compound	symmetry	case	method	remark	result
Ga3InO8Zn2	R-3m	-	GGA-PBEsol	-	bulk modulus 173 GPa
NS2	Im-3	-	rVV10	-	calculated bandgap 0.19 eV
C2GeSZr4	P-6m2	-	PET-OMat-S (machine-learned potential)	-	lowest Γ-point phonon frequency excluding acoustic modes (imaginary reported as negative) 86.59 cm⁻¹
MgO6V2	C2/m	-1.6% biaxial strain in the (001) plane	GGA-PBEsol	doubtful: this method may have relaxed the cell to another structure than the given one	static εr 11.2
HfPt2Se5Te	P3m1	-1.6% biaxial strain in the (0001) plane	r2SCAN+D3(BJ)	-	unit-cell parameter a 3.716 angstrom; c-axis lattice parameter 17.66 angstrom; crystal density 8.582 g/cm3; mean nearest-neighbour distance 2.578 angstrom; d_min(Hf–first shell) 2.658 angstrom; largest Hf–ligand distance in the first coordination shell 2.663 angstrom
AgPdSc2	P4/mmm	-	PET-OMAD-S (machine-learned potential)	-	C44 49.21 GPa; Hill-averaged Poisson ratio 0.340; longitudinal sound velocity vl (polycrystalline) 4.569 km s⁻¹; polycrystalline shear wave velocity 2.249 km s⁻¹; Debye temperature from elastic wave velocities 285.1 K
AgCuHf2	P4mm	-	PET-MAD-S 1.6 (machine-learned potential)	-	atomic volume 18.0 A^3/atom
H6LuNaRu	F-43m	+2.25% shear strain between [110] and [001]	HSE	-	calculated bandgap 4.04 eV
CaZnOS	P63mc	-1.5% uniaxial strain along [11-20]	r²SCAN	-	atomic volume 17.2 A^3/atom
AgAuC2N2S2	Pmn21	-	HSE	-	formation energy from the elements 0.32 eV atom⁻¹
GaPdSn	F-43m	-	MS-B86bl	-	DOS near EF (about ±0.2 eV) 0.338 states/eV per atom; average vF 10.53 10⁵ m/s
PtTi4Zn	P4/mmm	-	GGA-PBEsol	-	C33 161.9 GPa; C44 104.5 GPa; unscreened plasma energy averaged over polarisation directions 3.887 eV; basal-plane Drude plasma energy ħω_p 4.321 eV; free-carrier plasma energy in the c direction 2.824 eV; direction-averaged ρλ 11.74 10⁻¹⁶ Ω m²